Simulation summary

r2SCAN predicts that MgTiCo2 (P4/mmm, No. 123) has a resistivity times mean free path along worst axis of 49.8 ×10⁻¹⁶ Ω m².

r2SCAN gives Ni$_{4}$Rh$_{4}$Pt (I4/mmm, #139) a resistivity times mean free path along worst axis of 10.0 ×10⁻¹⁶ Ω m² and a spin polarisation of current of 46 %.

r2SCAN+rVV10 predicts that Sr2Pd2Sb (C2/c) has a resistivity times mean free path along worst axis of 55.4 ×10⁻¹⁶ Ω m².

r2SCAN gives BaPd$_{3}$Bi$_{2}$ (C2/m, #12) a resistivity times mean free path along worst axis of 44.6 ×10⁻¹⁶ Ω m².

r2SCAN predicts that Y$_{2}$NiIr$_{3}$ (R-3m, #166) has a resistivity times mean free path along worst axis of 15.4 ×10⁻¹⁶ Ω m².

r2SCAN gives MgPd$_{3}$ (I4/mmm, #139) a resistivity times mean free path along worst axis of 19.0 ×10⁻¹⁶ Ω m².

r2SCAN gives Y$_{2}$PtGa (P4/mmm, #123) a resistivity times mean free path along worst axis of 15.4 ×10⁻¹⁶ Ω m².

r2SCAN predicts that VAu2 (Immm) has a resistivity times mean free path along worst axis of 32.8 ×10⁻¹⁶ Ω m².

r2SCAN predicts that La2Ir3PdSn4 (P-4m2) has a resistivity times mean free path along worst axis of 42.2 ×10⁻¹⁶ Ω m².

r2SCAN predicts that MnPd8Bi2 (Immm) has a resistivity times mean free path along worst axis of 30.7 ×10⁻¹⁶ Ω m².

r2SCAN predicts that YbIr2Si2 (I4/mmm) has a resistivity times mean free path along worst axis of 18.9 ×10⁻¹⁶ Ω m² and a spin polarisation of current of 40 %.

r2SCAN gives ScZr2Ru5Si2 (P4/mbm) a resistivity times mean free path along worst axis of 32.4 ×10⁻¹⁶ Ω m².

r2SCAN predicts that ScMn11B (P1) has a resistivity times mean free path along worst axis of 68.2 ×10⁻¹⁶ Ω m².

r2SCAN gives Sr$_{2}$Ca$_{3}$Rh$_{2}$ (C2/m, #12) a resistivity times mean free path along worst axis of 29.4 ×10⁻¹⁶ Ω m².

r2SCAN predicts that YCo2Si4 (Pnma) has a resistivity times mean free path along worst axis of 84.1 ×10⁻¹⁶ Ω m².

r2SCAN gives Hf3NiPd2GaAl2 (Amm2) a resistivity times mean free path along worst axis of 257 ×10⁻¹⁶ Ω m².

r2SCAN predicts that Hf$_{4}$SnC$_{2}$S (P-6m2, #187) has a resistivity times mean free path along worst axis of 39.8 ×10⁻¹⁶ Ω m².

r2SCAN predicts that Sc$_{6}$RhAl$_{2}$ (P-62m, #189) has a resistivity times mean free path along worst axis of 42.4 ×10⁻¹⁶ Ω m² and a spin polarisation of current of 15 %.

r2SCAN+rVV10 gives La$_{4}$AsPSe$_{2}$ (P2/m, #10) a resistivity times mean free path along worst axis of 22.9 ×10⁻¹⁶ Ω m².

r2SCAN+rVV10 predicts that Y8Ge3Te4S (R-3m) has a resistivity times mean free path along worst axis of 34.8 ×10⁻¹⁶ Ω m².

r2SCAN predicts that ZrRh$_{5}$Si (P4/mmm, #123) has a resistivity times mean free path along worst axis of 11.9 ×10⁻¹⁶ Ω m².

r2SCAN predicts that Ca$_{3}$Al$_{2}$Ge$_{2}$ (C2/m, #12) has a resistivity times mean free path along worst axis of 56.2 ×10⁻¹⁶ Ω m².

r2SCAN predicts that Ca2PtZn5 (Cmcm) has a resistivity times mean free path along worst axis of 19.4 ×10⁻¹⁶ Ω m².

r2SCAN predicts that SrMgPdZn$_{2}$ (Imm2, #44) has a resistivity times mean free path along worst axis of 17.7 ×10⁻¹⁶ Ω m².